Simulation summary

Within transition-state theory on HSE06-D3(BJ)//r2SCAN+rVV10, the reaction O-H* + Mo(NtBu)2(NMe2)2 → O-Mo(NtBu)2(NMe2)* + HNMe2 (Mo(NtBu)2(NMe2)2 = bis(tert-butylimido)bis(dimethylamido)molybdenum) at a full inhibitor layer of acetylacetone (enol) (bound by Hacac + OH* → C5H7O2* + H2O; 3.6 per nm²), less one molecule per cell, on a-Al2O3 with a surface OH coverage of 7.2 per nm² (cell footprint 1.11 nm², gas pressure set to 10 Pa) (remark: not checked against measurements; a lower path may exist; crowded by its periodic images; one patch of a glass that a learned potential made; the slab has a lower form; with estimated vibrations) is found to have a common logarithm of the net per-site reaction rate in s⁻¹ at 150 °C, competition from other reactions ignored of -20.4, a common logarithm of the net per-site reaction rate in s⁻¹ at 250 °C, competition from other reactions ignored of -17.9 and a common logarithm of the net per-site reaction rate in s⁻¹ at 350 °C, competition from other reactions ignored of -16.2. The reaction WF5* + H2 → WHF4* + HF on SiOCH modeled as methylated amorphous SiO2 with 2.8 Si-CH3 and 1.4 OH groups per nm², following O-H* + WF6 → O-WF5* + HF (cell footprint 1.45 nm², gas pressure set to 10 Pa) was studied in transition-state theory on ωB97M-V//r2SCAN+rVV10 (remark: not checked against measurements; one patch of a glass that a learned potential made; the slab may have a lower form), where its common logarithm of the net per-site reaction rate in s⁻¹ at 150 °C, competition from other reactions ignored equals -19.6, its common logarithm of the net per-site reaction rate in s⁻¹ at 250 °C, competition from other reactions ignored equals -15.4, its common logarithm of the net per-site reaction rate in s⁻¹ at 350 °C, competition from other reactions ignored equals -12.6 and its common logarithm of the net per-site reaction rate in s⁻¹ at 450 °C, competition from other reactions ignored equals -10.6. The reaction Si-H* + SiH2I2 → Si-I* + SiH3I on silicon (100) surface, 2×1 dimer reconstruction, with one hydrogen atom on each dimer atom (cell footprint 1.18 nm², gas pressure set to 10 Pa) was studied in transition-state theory on rev-vdW-DF2//r2SCAN+rVV10 (remark: this method missed its lab check on sticking probabilities), where its common logarithm of the net per-site reaction rate in s⁻¹ at 150 °C, competition from other reactions ignored equals -11.7, its common logarithm of the net per-site reaction rate in s⁻¹ at 250 °C, competition from other reactions ignored equals -9.5, its common logarithm of the net per-site reaction rate in s⁻¹ at 350 °C, competition from other reactions ignored equals -7.9 and its common logarithm of the net per-site reaction rate in s⁻¹ at 450 °C, competition from other reactions ignored equals -6.8. Within transition-state theory on rev-vdW-DF2//r2SCAN+rVV10, the reaction N-H* + Hf(MeCp)2Me2 → N-Hf(MeCp)Me2* + MeCpH (Hf(MeCp)2Me2 = dimethylbis(methylcyclopentadienyl)hafnium) on AlN(0001), with NH2 on three in four of the top Al atoms and NH3 on the rest (1.00 nm² cell, gas at 10 Pa) (remark: this method missed its lab check on sticking probabilities; a higher saddle may lie on the way; a lower path may exist; crowded by its periodic images; the polar slab has an unscreened field; with estimated vibrations) is found to have a common logarithm of the net per-site reaction rate in s⁻¹ at 150 °C, competition from other reactions ignored of -25.7, a common logarithm of the net per-site reaction rate in s⁻¹ at 250 °C, competition from other reactions ignored of -21.2, a common logarithm of the net per-site reaction rate in s⁻¹ at 350 °C, competition from other reactions ignored of -18.1 and a common logarithm of the net per-site reaction rate in s⁻¹ at 450 °C, competition from other reactions ignored of -15.9. Within transition-state theory on optB88-vdW//r2SCAN+rVV10, the reaction RuO4 → RuO3* + O* at a full inhibitor layer of 1,2,4-triazole (bound by triazole → C2H3N3*; 3.8 per nm²), less one molecule per cell, on bare Ru(0001) (1.57 nm² cell, gas at 10 Pa) (remark: not checked against measurements; from a constrained structure, not a true saddle; with estimated vibrations) is found to have a common logarithm of the net per-site reaction rate in s⁻¹ at 150 °C, competition from other reactions ignored of 4.3, a common logarithm of the net per-site reaction rate in s⁻¹ at 250 °C, competition from other reactions ignored of 4.3 and a common logarithm of the net per-site reaction rate in s⁻¹ at 350 °C, competition from other reactions ignored of 4.2. Within transition-state theory on rev-vdW-DF2//r2SCAN+rVV10, the reaction SiH3Cl → SiH3* + Cl* on bare Si0.5Ge0.5(100), with buckled dimers (p(2×2)) (1.22 nm² cell, gas at 10 Pa) (remark: this method missed its lab check on sticking probabilities; a by-product's leaving isn't counted; a lower path may exist; no saddle was found; one random arrangement of the alloy; the product can fall back, so it assumes a further step that takes 1 s) is found to have a common logarithm of the net per-site reaction rate in s⁻¹ at 150 °C, competition from other reactions ignored of 4.4, a common logarithm of the net per-site reaction rate in s⁻¹ at 250 °C, competition from other reactions ignored of 1.9, a common logarithm of the net per-site reaction rate in s⁻¹ at 350 °C, competition from other reactions ignored of -0.1 and a common logarithm of the net per-site reaction rate in s⁻¹ at 450 °C, competition from other reactions ignored of -1.6. Within transition-state theory on optB88-vdW//r2SCAN+rVV10, the reaction C2F3O* → CF3* + CO* at a full inhibitor layer of CF3COOH (bound by CF3COOH → C2OF3* + O* + ½ H2; 3.9 per nm²) on pristine Mo(110) (supercell area of 1.54 nm²) (remark: r2SCAN+rVV10 missed its lab check on layers' densities and losses; faster ways of decomposing weren't searched; the product can fall back, so it assumes a further step that takes 1 s; the products may lie far above their lowest places) is found to have a common logarithm of the net per-site reaction rate in s⁻¹ at 150 °C, competition from other reactions ignored of -15.8, a common logarithm of the net per-site reaction rate in s⁻¹ at 250 °C, competition from other reactions ignored of -12.8, a common logarithm of the net per-site reaction rate in s⁻¹ at 350 °C, competition from other reactions ignored of -10.7 and a common logarithm of the net per-site reaction rate in s⁻¹ at 450 °C, competition from other reactions ignored of -9.2. The reaction MoCl5 → MoCl4* + Cl* on pristine W(110) (cell footprint 1.13 nm², gas pressure set to 10 Pa) was studied in transition-state theory on rev-vdW-DF2//r2SCAN+rVV10 (remark: this method missed its lab check on sticking probabilities; a lower, reacted state exists; its electronic state is in doubt; the product can fall back, so it assumes a further step that takes 1 s), where its common logarithm of the net per-site reaction rate in s⁻¹ at 150 °C, competition from other reactions ignored equals 1.5, its common logarithm of the net per-site reaction rate in s⁻¹ at 250 °C, competition from other reactions ignored equals 1.2, its common logarithm of the net per-site reaction rate in s⁻¹ at 350 °C, competition from other reactions ignored equals 1.1 and its common logarithm of the net per-site reaction rate in s⁻¹ at 450 °C, competition from other reactions ignored equals 1.0.